First-principles data

An O atom (neighbours Ga at 1.83 Å (which has 4 O), Zn at 1.92 Å (4 O), Zn at 1.92 Å (4 O); 3.5 Å from the defect) at an O vacancy (charge 0; the missing O was bonded to 2 In and 1 Ga; nearest metals Ga at 1.6 Å, In at 1.7 Å, In at 2.2 Å, Zn at 2.7 Å and Ga at 2.7 Å) in a-InGaZnO (In:Ga:Zn = 1:3:2) was studied in r2SCAN with half a core hole (remark: such values missed their lab check; a learned potential made the glass), where its O K-edge XAS onset shift vs. the same atom in the defect-free structure equals 0.05 eV and its E_centroid(with defect) − E_centroid(without defect) for the same atom's O K-edge absorption equals 0.46 eV.
An O atom (neighbours Zn at 1.98 Å (which has 4 O), In at 2.03 Å (4 O), In at 2.13 Å (6 O); 2.42 Å from the defect) at an O vacancy (charge +2; the missing O was bonded to 1 In, 1 Ga and 2 Zn; nearest metals Zn at 2.1 Å, Zn at 2.3 Å, In at 2.5 Å, Zn at 3.0 Å and Ga at 3.1 Å) in amorphous InGaZnO4 (cooled at 3 K/ps) was studied in LAK with a full core hole on r2SCAN geometries (remark: such values missed their lab check; a learned potential made the glass; includes a lasting rearrangement of the glass), where its O K-edge XAS onset shift vs. the same atom in the defect-free structure equals -0.83 eV and its E_centroid(with defect) − E_centroid(without defect) for the same atom's O K-edge absorption equals -0.43 eV.
Within LAK with a full core hole on r2SCAN geometries, an O atom (neighbours Zn at 2.00 Å (which has 4 O), In at 2.09 Å (5 O), In at 2.20 Å (5 O), In at 2.45 Å (6 O); 2.23 Å from the defect) at an O vacancy (charge +2; the missing O was bonded to 2 In, 1 Ga and 1 Zn; nearest metals Zn at 2.0 Å, In at 2.3 Å, In at 2.4 Å, Ga at 2.5 Å and Ga at 2.7 Å) in amorphous In-Ga-Zn oxide (In:Ga:Zn = 4:2:3) (remark: such values missed their lab check; a learned potential made the glass) is found to have an O K-edge XAS onset shift vs. the same atom in the defect-free structure of 0.02 eV and an E_centroid(with defect) − E_centroid(without defect) for the same atom's O K-edge absorption of -0.21 eV.
An O atom (neighbours Ga at 1.83 Å (which has 3 O), Zn at 2.04 Å (4 O), Zn at 2.12 Å (4 O), Zn at 2.21 Å (3 O); 2.49 Å from the defect) at an O vacancy (charge 0; the missing O was bonded to 1 Ga and 3 Zn; nearest metals Zn at 1.4 Å, Zn at 1.6 Å, Zn at 2.0 Å, Ga at 2.5 Å and Zn at 2.9 Å) in a-InGaZnO (In:Ga:Zn = 1:3:6) was studied in r2SCAN with a full core hole (remark: such values missed their lab check; a learned potential made the glass), where its O K-edge XAS onset shift vs. the same atom in the defect-free structure equals -0.82 eV and its E_centroid(with defect) − E_centroid(without defect) for the same atom's O K-edge absorption equals -0.22 eV.
An O atom (neighbours In at 2.08 Å (which has 6 O), In at 2.15 Å (4 O), In at 2.15 Å (5 O), In at 2.57 Å (5 O); 3.49 Å from the defect) at an O vacancy (charge 0; the missing O was bonded to 4 In; nearest metals In at 1.9 Å, In at 2.2 Å, In at 2.6 Å, In at 2.7 Å and Zn at 3.2 Å) in a-InGaZnO (In:Ga:Zn = 2:1:1) was studied in r2SCAN with a full core hole (remark: such values missed their lab check; a learned potential made the glass), where its O K-edge XAS onset shift vs. the same atom in the defect-free structure equals 0.03 eV and its E_centroid(with defect) − E_centroid(without defect) for the same atom's O K-edge absorption equals 0.08 eV.
An O atom (neighbours Ga at 1.89 Å (which has 4 O), Ga at 1.90 Å (3 O), Zn at 2.05 Å (4 O), Zn at 2.37 Å (4 O); 2.36 Å from the defect) at an O vacancy (charge 0; the missing O was bonded to 1 In, 1 Ga and 2 Zn; nearest metals Ga at 1.7 Å, In at 1.9 Å, Zn at 2.4 Å, Zn at 2.9 Å and Zn at 2.9 Å) in amorphous In-Ga-Zn oxide (In:Ga:Zn = 3:1:2) was studied in r2SCAN with half a core hole (remark: such values missed their lab check; a learned potential made the glass; includes a lasting rearrangement of the glass), where its O K-edge XAS onset shift vs. the same atom in the defect-free structure equals -0.10 eV and its E_centroid(with defect) − E_centroid(without defect) for the same atom's O K-edge absorption equals -0.37 eV.
An O atom (of a hydroxyl; neighbours Ga at 1.92 Å (which has 4 O), Zn at 2.04 Å (4 O), In at 2.47 Å (6 O); H at 1.002 Å; 1.0 Å from the defect) at interstitial H (charge +1; as a hydroxyl; nearest metals Zn at 2.2 Å, Ga at 2.4 Å, In at 2.5 Å, In at 2.8 Å and In at 2.9 Å) in a-InGaZnO (In:Ga:Zn = 5:1:3) was studied in r2SCAN with half a core hole (remark: such values missed their lab check; a learned potential made the glass), where its O K-edge XAS onset shift vs. the same atom in the defect-free structure equals 2.15 eV and its E_centroid(with defect) − E_centroid(without defect) for the same atom's O K-edge absorption equals 1.18 eV.
An O atom (neighbours Zn at 2.00 Å (which has 4 O), Zn at 2.03 Å (4 O), In at 2.08 Å (4 O), In at 2.20 Å (5 O); 2.93 Å from the defect) at an O vacancy (charge 0; the missing O was bonded to 2 In and 2 Zn; nearest metals Zn at 1.8 Å, In at 1.9 Å, Zn at 2.2 Å, In at 2.5 Å and In at 2.9 Å) in a-InGaZnO (In:Ga:Zn = 2:1:2) was studied in r2SCAN with a full core hole (remark: such values missed their lab check; a learned potential made the glass; it may ionize in a larger cell), where its O K-edge XAS onset shift vs. the same atom in the defect-free structure equals 0.33 eV and its E_centroid(with defect) − E_centroid(without defect) for the same atom's O K-edge absorption equals 0.10 eV.
Within r2SCAN with a full core hole, an O atom (neighbours Zn at 1.98 Å (which has 4 O), Zn at 2.00 Å (4 O), Zn at 2.06 Å (4 O), In at 2.17 Å (5 O); 2.73 Å from the defect) at an O vacancy (charge 0; the missing O was bonded to 3 In; nearest metals In at 1.8 Å, In at 1.9 Å, In at 2.7 Å, Zn at 3.0 Å and Zn at 3.3 Å) in amorphous indium zinc oxide with an atomic In:Zn ratio of 1:1 (remark: such values missed their lab check; a learned potential made the glass) is found to have an O K-edge XAS onset shift vs. the same atom in the defect-free structure of -0.21 eV and an E_centroid(with defect) − E_centroid(without defect) for the same atom's O K-edge absorption of -0.09 eV.
An O atom (neighbours Ga at 1.88 Å (which has 4 O), Ga at 1.94 Å (5 O), In at 2.12 Å (5 O); 2.93 Å from the defect) at an O vacancy (charge 0; the missing O was bonded to 3 In and 1 Ga; nearest metals Ga at 1.6 Å, In at 1.9 Å, In at 2.4 Å, In at 2.5 Å and In at 3.7 Å) in amorphous indium gallium oxide with an atomic In:Ga ratio of 3:1 was studied in LAK with a full core hole on r2SCAN geometries (remark: such values missed their lab check; a learned potential made the glass), where its O K-edge XAS onset shift vs. the same atom in the defect-free structure equals -0.35 eV and its E_centroid(with defect) − E_centroid(without defect) for the same atom's O K-edge absorption equals -0.04 eV.
Within r2SCAN with half a core hole, an O atom (of a hydroxyl; neighbours Zn at 2.12 Å (which has 4 O), Zn at 2.18 Å (4 O), In at 2.22 Å (5 O); H at 0.972 Å; 0.97 Å from the defect) at interstitial H (charge +1; as a hydroxyl; nearest metals Zn at 2.5 Å, Zn at 2.6 Å, In at 2.7 Å, In at 3.0 Å and Zn at 3.3 Å) in a-InGaZnO (In:Ga:Zn = 5:1:6) (remark: such values missed their lab check; a learned potential made the glass) is found to have an O K-edge XAS onset shift vs. the same atom in the defect-free structure of 2.03 eV and an E_centroid(with defect) − E_centroid(without defect) for the same atom's O K-edge absorption of 1.08 eV.
Within LAK with a full core hole on r2SCAN geometries, an O atom (neighbours Zn at 1.88 Å (which has 3 O), Zn at 2.09 Å (4 O), In at 2.13 Å (5 O), In at 2.26 Å (6 O); 2.23 Å from the defect) at an O vacancy (charge +2; the missing O was bonded to 1 Ga and 2 Zn; nearest metals Zn at 1.9 Å, Zn at 2.1 Å, Ga at 2.6 Å, Ga at 3.1 Å and Zn at 3.2 Å) in a-InGaZnO (In:Ga:Zn = 1:1:2) (remark: such values missed their lab check; a learned potential made the glass) is found to have an O K-edge XAS onset shift vs. the same atom in the defect-free structure of 0.08 eV and an E_centroid(with defect) − E_centroid(without defect) for the same atom's O K-edge absorption of -0.03 eV.
Within LAK with a full core hole on r2SCAN geometries, an O atom (neighbours Zn at 1.99 Å (which has 4 O), Zn at 2.04 Å (5 O), Zn at 2.05 Å (5 O), In at 2.14 Å (5 O); 3.56 Å from the defect) at an O vacancy (charge 0; the missing O was bonded to 2 In and 2 Zn; nearest metals In at 1.7 Å, Zn at 2.3 Å, In at 2.5 Å, Zn at 2.6 Å and Zn at 3.1 Å) in amorphous indium zinc oxide with an atomic In:Zn ratio of 1:3 (remark: such values missed their lab check; a learned potential made the glass; it may ionize in a larger cell; includes a lasting rearrangement of the glass) is found to have an O K-edge XAS onset shift vs. the same atom in the defect-free structure of -0.27 eV and an E_centroid(with defect) − E_centroid(without defect) for the same atom's O K-edge absorption of 0.15 eV.
Within r2SCAN with a full core hole, an O atom (of a hydroxyl; neighbours Ga at 1.90 Å (which has 5 O), Ga at 2.01 Å (6 O); H at 0.969 Å; 0.97 Å from the defect) at interstitial H (charge +1; as a hydroxyl; nearest metals Ga at 2.3 Å, Ga at 2.6 Å, Ga at 2.7 Å, Ga at 2.8 Å and Ga at 2.9 Å) in Ga₂O₃ (amorphous) (remark: such values missed their lab check; a learned potential made the glass; includes a lasting rearrangement of the glass) is found to have an O K-edge XAS onset shift vs. the same atom in the defect-free structure of 1.48 eV and an E_centroid(with defect) − E_centroid(without defect) for the same atom's O K-edge absorption of 0.57 eV.